{"compound": "gas-phase ion-pair formation e⁻ + AlF3(NCMe) → AlF3⁻ + MeCN⁺ + e⁻", "system": "NCMe: acetonitrile", "method": "ωB97M-V//ωB97X-D3(BJ)", "remark": "not checked against measurements", "0 K thermochemical limit for the reaction [eV]": 12.36}
{"compound": "hydroxylated monoclinic HfO2(-111), with 2.3 terminal OH and 2.3 bridging OH per nm²", "system": "Si atom (bonded to 3 H, and to O of the surface) of intact adsorbed SiH4, coverage 0.76 per nm²", "method": "PBEsol ΔSCF on r2SCAN+rVV10 geometries", "remark": "not checked against measurements", "shift in Si 2p3/2 core ionisation energy relative to silicon attached to 4 H in SiH4 gas [eV]": -1.23}
{"compound": "gas-phase reaction CH3CH(CH3)NCCH2 → CH3CHCH3 + CH2CN", "method": "a collision-limit estimate on ωB97M(2)//PBE0-D3(BJ) with Lindemann falloff", "remark": "not checked against measurements", "log10 of an upper bound on the rate constant in s⁻¹ at 300 °C, in 100 Pa of N2": -1.3}
{"compound": "Ruddlesden-Popper form of Ca3Zr2O7", "system": "(001) film at 0% biaxial strain, space group Cmc21, the ideal Ruddlesden-Popper cell's axes a ≤ b, single domain at 0 K and fixed strain", "method": "r2SCAN+rVV10 with PBEsol's Born charges and ε∞", "remark": "not checked against measurements", "smallest principal static dielectric constant εs,min": 21.7, "intermediate principal static relative permittivity": 26.2, "largest eigenvalue of the static dielectric tensor": 27.0}
{"compound": "bare β-Si3N4(10-10)", "system": "etch step HBr(g) → Br (on 1 Si) + H (on 1 N) (HBr splitting its H-Br bond, starting over Si and N), 1.32 nm² cell", "method": "r2SCAN+rVV10", "remark": "the product has a lower form; charges from the smooth valence density", "combined Bader charge of the atoms originally in the gas phase, with the products still adsorbed [e]": -0.16}
{"compound": "iodine loss from adsorbed SiI3 (SiI3* → SiI2* + I*) on the Si/Ti-terminated C54-TiSi2(131) slab with bulk axes a < b < c", "method": "rev-vdW-DF2", "remark": "not checked against measurements", "ΔrE for separately adsorbed species [eV]": -0.37}
{"compound": "coincidence interface of tetragonal MoSi2(110) with two sheets of graphene", "system": "coincidence lattice of 4:13 surface meshes, azimuthal rotation 13.9°, graphene strained by 2.1% and 1.8%", "method": "r2SCAN+rVV10", "remark": "not checked against measurements; an idealized interface; its electronic or magnetic state is unsure", "work of cleaving inside the MoSi2, leaving its interfacial layer attached [J/m^2]": 4.67}
{"compound": "indium phosphide (InP)", "space_group": "No. 216", "system": "glide on (111) with slip vector 1/2[1-10], shuffle set, εxx = εyy = −2% with x and y in the slip plane", "method": "HSE06 on r2SCAN geometries", "remark": "not checked against measurements", "unstable stacking fault energy γ_usf with in-plane relaxation also allowed [mJ/m²]": 899}
{"compound": "GaN", "space_group": "P63mc", "system": "perfect basal screw dislocation, Burgers vector 1/3⟨11-20⟩, line along ⟨11-20⟩, core structure: glide set, reconstructed with a double period, dipole array with cores 16 Å apart", "method": "dielectric-dependent r2SCAN hybrid on r2SCAN geometries", "remark": "the same calculation in r2SCAN missed its lab check", "core energy relative to the lowest-energy core structure in r2SCAN [eV/Å]": 0.240}
{"compound": "Pca2_1 Hf0.5Zr0.5O2:(La,Ce) with 6.25% La and 3.12% Ce on the cation sublattice and 1.56% charge-compensating V_O on the O sublattice", "system": "fully relaxed, single Zr15Hf14La2CeO63 SQS", "method": "r2SCAN+rVV10", "remark": "not checked against measurements", "VRH bulk modulus [GPa]": 205, "GH [GPa]": 99}
{"compound": "substrate-free ZrO2 film with a thickness of 6 cation layers, cut parallel to the (100) plane of the polar Pca21 crystal", "system": "polar c axis, coverage of 1 HF per 26 Å² on each face", "method": "r2SCAN+rVV10", "remark": "not checked against measurements", "cation interlayer relaxation Δd_1,2 vs. bulk (counted from the surface inward, top and bottom averaged) [%]": 0.4, "cation interlayer relaxation Δd_2,3 vs. bulk (counted from the surface inward, top and bottom averaged) [%]": 0.3, "cation interlayer relaxation Δd_3,4 vs. bulk (counted from the surface inward, top and bottom averaged) [%]": 0.2}
{"compound": "dissociative electron capture by gaseous CF3OCHF2 to form the CF3O⁻ anion and neutral CHF2", "system": "parent molecule: difluoromethyl trifluoromethyl ether", "method": "ωB97M-V//ωB97X-D3(BJ)", "remark": "not checked against measurements", "0 K thermochemical limit for the reaction [eV]": 0.06}
{"compound": "low-density amorphous structure of InGaZnO4 at 5.53 grams per cubic centimetre", "system": "In atom (with a share of the trapped electrons; neighbours O at 2.07, 2.15, 2.25 and 2.50 Å; nearest metal In at 2.86 Å; 2.55 Å from the defect) at interstitial H (charge -1; as a hydroxyl; nearest metals Zn at 2.5 Å, Zn at 2.5 Å, In at 2.6 Å, Ga at 2.7 Å and Ga at 2.9 Å)", "method": "HSE06 ΔSCF on r2SCAN geometries", "remark": "not checked against measurements; a learned potential made the glass; metals trap two of the electrons, and in HSE06 such forms are almost never as stable as charge +1; without the cell's charged background, about 0.2 eV higher per unit of positive charge", "EB(In 3d) − ⟨EB(In 3d, defect-free film)⟩ [eV]": 0.00}
{"compound": "amorphous Al2O3 with 7.2 OH per nm²", "system": "reaction O-H* + MoO2Cl2 → O-MoO2Cl* + HCl at a full inhibitor layer of tris(dimethylamino)(methyl)silane (bound by SiMe(NMe2)3 + H* → SiC5H15N2* + C2H7N; 1.8 per nm²), less one molecule per cell,, 1.11 nm² cell, gas at 10 Pa", "method": "transition-state theory on optB88-vdW//r2SCAN+rVV10", "remark": "not checked against measurements; one patch of a glass that a learned potential made; other bonds change too; the slab has a lower form; with estimated vibrations", "base-10 logarithm of the per-site net rate in s⁻¹ at 250 °C, assuming no competing reactions": 4.2, "base-10 logarithm of the per-site net rate in s⁻¹ at 400 °C, assuming no competing reactions": 4.2, "base-10 logarithm of the per-site net rate in s⁻¹ at 550 °C, assuming no competing reactions": 4.1}
{"compound": "single Ir atom on unsupported monolayer hexagonal BN with a one-ring, six-atom pore", "system": "adsorbed state, relaxed", "method": "r2SCAN+rVV10", "atoms-in-molecules (AIM) charge on Ir [e]": -0.07, "atomic moment of iridium by Hirshfeld analysis [μ_B]": 0.94, "spin moment of the whole cell (N↑ − N↓) [μ_B]": 1, "shortest Ir–B distance d_min [Å]": 1.94}
{"compound": "amorphous In-Ga-Zn oxide (In:Ga:Zn = 4:2:3)", "system": "In atom (bonded to 5 O and 1 H; to 6 O without the defect; 1.97 Å from the defect) at an O vacancy holding one H (charge +1; as H on metal; the missing O was bonded to 2 In and 1 Ga; nearest metals Ga at 1.7 Å, In at 2.2 Å, In at 2.3 Å, Zn at 2.7 Å and Zn at 3.5 Å)", "method": "DFT-r2SCAN", "remark": "not checked against measurements; a learned potential made the glass; without the cell's charged background, about 0.2 eV higher per unit of positive charge; with the core hole its sign may differ", "initial-state contribution to the In 1s binding energy shift from the average over In atoms in the defect-free film [eV]": 0.42, "In 1s BE shift (initial state only, same atom, defective minus pristine) [eV]": 0.41}
{"compound": "on-top (AbA AbA) configuration of parallel double-layer WS2", "system": "at 8 GPa vertical pressure, sites listed from the bottom up, capitals for anions", "method": "rev-vdW-DF2", "remark": "not checked against measurements; sensitive to the choice of valence shells", "generalized stacking fault energy (enthalpy) relative to AbA BcB [meV per unit cell]": 315.37, "van der Waals gap (distance between facing atomic planes) [Å]": 3.128}
{"compound": "gaseous SnCl(NMe2)", "system": "name: chloro(dimethylamido)tin", "method": "PBE0-D3(BJ)//ωB97X-D3(BJ)", "remark": "not checked against measurements; a structure keeps a stray imaginary mode", "adiabatic ionisation energy [eV]": 7.75}
{"compound": "RhCl(PF3)2(ad) + SiCl3(ad) → Rh(PF3)2(ad) + SiCl4(ad) on RhSi(011) (MnP prototype, Si termination, b < a < c)", "method": "harmonic transition-state theory on r2SCAN+rVV10//rev-vdW-DF2", "remark": "the same calculation in rev-vdW-DF2 missed its lab check on barriers; further bonds break past the saddle", "log10 of the site-normalized forward rate constant in s⁻¹ at unit coverages, 200 °C": -1.8, "log10 of the site-normalized forward rate constant in s⁻¹ at unit coverages, 300 °C": 0.8, "log10 of the site-normalized forward rate constant in s⁻¹ at unit coverages, 400 °C": 2.6, "log10 of the site-normalized backward rate constant in s⁻¹ at unit coverages, 300 °C": 8.2}
{"compound": "isolated neutral Ni–Ni diatomic system", "system": "lowest potential curve found, separated-atom asymptote set to zero", "method": "scalar-relativistic MP2", "remark": "not checked against measurements; far from CCSD(T), as second order isn't enough", "interaction energy ΔE_int at 1.3 Å [eV]": 12.46, "interaction energy ΔE_int at 1.4 Å [eV]": 5.461, "interaction energy ΔE_int at 1.5 Å [eV]": 1.539, "interaction energy ΔE_int at 2 Å [eV]": -3.316}
{"compound": "O vacancy in amorphous In–Ga–Zn–O with a cation ratio In:Ga:Zn of 1:1:2", "system": "model 8 (162 atoms/cell)", "method": "HISS", "remark": "a learned potential made the glass; not checked against measurements", "EC − ε(+2/0) with each charge state at its lowest-energy site [eV]": 0.05}
{"compound": "In–Os pair (neutral atoms, isolated)", "system": "lowest of the calculated electronic states", "method": "scalar-relativistic r2SCAN", "highest occupied one-electron energy level at an internuclear separation of 0.4 Å [eV]": -4.79, "highest occupied one-electron energy level at an internuclear separation of 0.45 Å [eV]": -4.94, "highest occupied one-electron energy level at an internuclear separation of 0.5 Å [eV]": -4.72, "highest occupied one-electron energy level at an internuclear separation of 0.6 Å [eV]": -6.06, "highest occupied one-electron energy level at an internuclear separation of 0.7 Å [eV]": -5.97, "highest occupied one-electron energy level at an internuclear separation of 0.8 Å [eV]": -6.00}
{"compound": "Cu adatom on freestanding pristine 1H-WSe2 monolayer, biaxially stretched by 4%", "system": "transition state for permeation through the layer", "method": "r2SCAN+rVV10", "sheet distortion energy (E_dist) [eV]": 2.27}
{"compound": "amorphous SiO2 with 4.1 OH per nm²", "system": "reaction O-H* + Mo(C6H6)2 → O-Mo(C6H6)(C6H6·H)* at a full inhibitor layer of acetic acid (bound by AcOH + OH* → C2H3O2* + H2O; 3.4 per nm²), 1.45 nm² cell, gas at 10 Pa", "method": "transition-state theory on r2SCAN+rVV10", "remark": "not checked against measurements; one patch of a glass that a learned potential made; the slab has a lower form; with estimated vibrations", "log10 of the frequency factor for reaction of the adsorbed molecule in s⁻¹ at 250 °C": 12.0, "log10(k/s⁻¹) from the adsorbed state at 250 °C": -11.6}